{"compound": "rhombohedral Ca₂O₈Pt₃", "space_group": "#166", "method": "G0W0 from r2SCAN, before the exciton", "computed G₀W₀ quasiparticle gap (excitonic effects neglected) [eV]": 3.07}
{"compound": "film of rhombohedral Bi(0001) on tetragonal BiOF(001)", "method": "r2SCAN+rVV10", "remark": "this method failed a lab check: work of separation", "work of separation per unit area [J/m²]": 0.334}
{"compound": "film of cubic TbN(100) on cubic GaAs(100)", "method": "r2SCAN+rVV10 with HSE06 band edges", "remark": "4f levels left out", "valence band offset (TbN relative to GaAs) [eV]": -1.03, "conduction band offset (TbN relative to GaAs) [eV]": -1.61}
{"compound": "Co₃Ru/amorphous ZrO₂ interface", "method": "r2SCAN meta-GGA", "remark": "a learned potential made the glass", "workfunction of the detached gate metal [eV]": 4.40, "W_sep (unrelaxed) [J/m²]": 2.00}
{"compound": "HfSiS contact to 1L antimonene", "method": "r2SCAN+rVV10", "W_ad (unrelaxed) [J/m²]": 0.299, "sheet-to-surface distance [Å]": 3.13, "contact work function [eV]": 4.72, "sheet-induced vacuum level shift [eV]": -0.0842}
{"compound": "P-3m1 La2O3(0001) on F-43m GaAs(111)A, fit 2", "method": "r2SCAN+rVV10 with HSE06 band edges", "valence band offset (La₂O₃ relative to GaAs) [eV]": -3.14, "conduction band offset (La₂O₃ relative to GaAs) [eV]": 0.832}
{"compound": "RhTe₂ contact to 1L MoSe₂", "method": "r2SCAN+rVV10", "W_ad (unrelaxed) [J/m²]": 0.330, "sheet-to-surface distance [Å]": 3.39, "contact work function [eV]": 5.18, "sheet-induced vacuum level shift [eV]": -0.343}
{"compound": "film of tetragonal AgIn₅Se₈(001) on tetragonal BaTiO₃(100)", "method": "r2SCAN+rVV10", "work of separation per unit area [J/m²]": 0.609, "shortest interatomic distance across the interface [Å]": 2.25, "interface dipole (ID) [eV]": -0.583}
{"compound": "film of cubic BN(110) on monoclinic V₂O₅(001)", "method": "r2SCAN+rVV10", "work of separation per unit area [J/m²]": 0.486, "shortest interatomic distance across the interface [Å]": 1.53, "interface dipole (ID) [eV]": -0.345}
{"compound": "film of hexagonal Ru(10-11) on rhombohedral Ga₂O₃(0001), lattice match 2", "method": "r2SCAN+rVV10", "shortest interatomic distance across the interface [Å]": 2.33, "interface dipole (ID) [eV]": 0.514}
{"compound": "film of tetragonal SrS₂(001) on cubic Th₃P₄(100)", "method": "r2SCAN+rVV10", "work of separation per unit area [J/m²]": 1.91, "shortest interatomic distance across the interface [Å]": 2.71, "interface dipole (ID) [eV]": 2.46}
{"compound": "film of cubic Gd₂O₃(110) on tetragonal InGaSb₂(112) [zincblende (110)]", "method": "r2SCAN+rVV10", "work of separation per unit area [J/m²]": 0.538, "shortest interatomic distance across the interface [Å]": 2.12, "interface dipole (ID) [eV]": -1.11}
{"compound": "AlGa/amorphous Al₂O₃ interface", "method": "r2SCAN with HSE06 band edges", "remark": "a learned potential made the glass; doubtful", "p-type barrier height [eV]": 4.60}
{"compound": "film of cubic Ag(100) on monoclinic Ba₃P₁₄(010), lattice match 3", "method": "r2SCAN+rVV10 with HSE06 band edges", "remark": "this method failed a lab check: a barrier's change between two metals on one substrate", "n-type barrier height [eV]": 0.573, "p-type barrier height [eV]": 1.86}
{"compound": "film of cubic Al(111) on rhombohedral Al₄C₃(0001)", "method": "r2SCAN+rVV10", "remark": "this method failed a lab check: work of separation", "work of separation per unit area [J/m²]": 0.931}
{"compound": "P63/mmc Co(10-11) on Amm2 KNbO3(010)", "method": "r2SCAN+rVV10 with HSE06 band edges", "remark": "this method failed a lab check: a barrier's change between two metals on one substrate", "n-type barrier height [eV]": -0.0336, "p-type barrier height [eV]": 3.32}
{"compound": "film of cubic Nb₃Sn(111) on rhombohedral Bi₂Te₂S(0001)", "method": "r2SCAN+rVV10", "shortest interatomic distance across the interface [Å]": 2.83, "interface dipole (ID) [eV]": -1.41}
{"compound": "junction between KTa₀.₇₅Sb₀.₂₅O₃ and KNbO₃, pseudomorphic on PrScO₃(001)", "method": "a dielectric-dependent hybrid + SOC", "remark": "this method failed a lab check: barrier for electrons", "conduction band offset (KNbO₃ relative to KTa₀.₇₅Sb₀.₂₅O₃) [eV]": -0.826}
{"compound": "film of cubic MgAg(110) on tetragonal CsAgO(110)", "method": "r2SCAN+rVV10", "shortest interatomic distance across the interface [Å]": 1.94, "interface dipole (ID) [eV]": 2.73}
{"compound": "junction between K₀.₅Ag₀.₅SbO₃ and KTaO₃, pseudomorphic on NaTaO₃(001)", "method": "a dielectric-dependent hybrid + SOC", "valence band offset (K₀.₅Ag₀.₅SbO₃ relative to KTaO₃) [eV]": 0.734, "computed band gap of K₀.₅Ag₀.₅SbO₃ [eV]": 1.20, "computed band gap of KTaO₃ [eV]": 3.87}
{"compound": "film of cubic LiGa(110) on cubic AlSb(110)", "method": "r2SCAN+rVV10", "remark": "this method failed a lab check: work of separation", "work of separation per unit area [J/m²]": 1.43}
{"compound": "I4/mmm In(101) on P63/mmc LaSeF(0001)", "method": "r2SCAN+rVV10 with HSE06 band edges", "remark": "this method failed a lab check: a barrier's change between two metals on one substrate", "n-type barrier height [eV]": 0.0947, "p-type barrier height [eV]": 2.35}
{"compound": "R-3m KHoS2(10-14) on C2/c Nb2O5(100)", "method": "r2SCAN+rVV10", "work of separation per unit area [J/m²]": 0.720, "shortest interatomic distance across the interface [Å]": 2.31, "interface dipole (ID) [eV]": -0.800}
{"compound": "film of tetragonal ZnF₂(110) on hexagonal CdS(10-10)", "method": "r2SCAN+rVV10", "work of separation per unit area [J/m²]": 0.871, "shortest interatomic distance across the interface [Å]": 2.25, "interface dipole (ID) [eV]": 0.982}
{"compound": "film of monoclinic Co₂Al₉(101) on trigonal CaMg₂As₂(0001)", "method": "r2SCAN+rVV10", "remark": "this method failed a lab check: work of separation", "work of separation per unit area [J/m²]": 1.34}
{"compound": "film of tetragonal Pt₂Si(112) on cubic ZrOS(110)", "method": "r2SCAN+rVV10", "shortest interatomic distance across the interface [Å]": 1.76, "interface dipole (ID) [eV]": 0.670}
{"compound": "film of rhombohedral NdAlO₃(10-11) on rhombohedral Al₂O₃(01-12), lattice match 2", "method": "r2SCAN+rVV10 with HSE06 band edges", "remark": "4f levels left out", "valence band offset (NdAlO₃ relative to Al₂O₃) [eV]": -1.11, "conduction band offset (NdAlO₃ relative to Al₂O₃) [eV]": -3.63}
{"compound": "Ba3Lu4O9", "space_group": "R32", "system": "(01-12) surface", "method": "r2SCAN meta-GGA", "specific surface energy [J/m²]": 0.95}
{"compound": "film of cubic CaO(100) on monoclinic Lu₂Si₂O₇(110)", "method": "r2SCAN+rVV10", "work of separation per unit area [J/m²]": 1.27, "shortest interatomic distance across the interface [Å]": 2.25, "interface dipole (ID) [eV]": -1.82}
{"compound": "film of cubic LaP(100) on rhombohedral NaTlO₂(10-14)", "method": "r2SCAN+rVV10", "work of separation per unit area [J/m²]": 0.883, "shortest interatomic distance across the interface [Å]": 2.39, "interface dipole (ID) [eV]": 0.435}
{"compound": "film of cubic Co₂FeAl(110) on cubic Si(100), lattice match 3", "method": "r2SCAN+rVV10 with HSE06 band edges", "remark": "this method failed a lab check: a barrier's change between two metals on one substrate", "n-type barrier height [eV]": 0.562, "p-type barrier height [eV]": 0.554}
{"compound": "Fm-3m ZrO2(110) on Imma Zn2SnO4(100) [spinel (110)], fit 2", "method": "r2SCAN+rVV10", "work of separation per unit area [J/m²]": 2.18, "shortest interatomic distance across the interface [Å]": 1.93, "interface dipole (ID) [eV]": -2.08}